Calculated properties

PET-OMat-S (machine-learned potential) predicts that ordered Mg₀.₅Zn₀.₅Te (Pm, monoclinic) has a relative energy vs. the Cm ordering with 58% heteroatomic pairs of 3.482 meV/atom.
PET-OMat-S (machine-learned potential) gives SrCd2Ag (P4/mmm) (on the lattice of SrIn2Ag) (remark: without LO-TO splitting) an ω_max(Γ) of 98 1/cm.
PET-OMAD-S (machine-learned potential) gives InAlO₃ (R3c, rhombohedral) (+0.8% biaxial strain in the (0001) plane) an energy relative to the unstrained structure of 1.745 meV/atom and a mean biaxial stress (tension positive) of 3.385 GPa.
GGA-PBEsol predicts that InGaAl2N4 (P-42m) (+1% biaxial strain in the (001) plane, other dimensions held) (remark: without LO-TO splitting) has an ω_max(Γ) of 651 1/cm.
GGA-PBE predicts that ordered In₀.₅Ga₀.₅AlS₃ (Cm, monoclinic) has an effective mass of electrons of 0.18 mₑ.
HSEsol gives ReO3-type WO₃ (+1.6% biaxial strain in the (110) plane, other dimensions held) a computed VBM–CBM gap of 1.56 eV. Measurements on WO3 (P21/c) find a band gap of 2.6 eV (n-type).
LDA gives CdInAlO4 (R3m) (+1.5% biaxial strain in the (0001) plane, other dimensions held) a computed minimum direct energy gap of 1.074 eV.
GGA-PBEsol gives ordered Sc₀.₇₅Ga₀.₂₅N (Cmmm, orthorhombic) a VRH shear modulus G of 136.0 GPa, a modulus of elasticity (Hill average) of 335.9 GPa, a Voigt-Reuss-Hill Poisson ratio ν_VRH of 0.235, a longitudinal wave speed cL in a polycrystal of 8.855 km s⁻¹ and a polycrystalline transverse sound velocity of 5.213 km s⁻¹.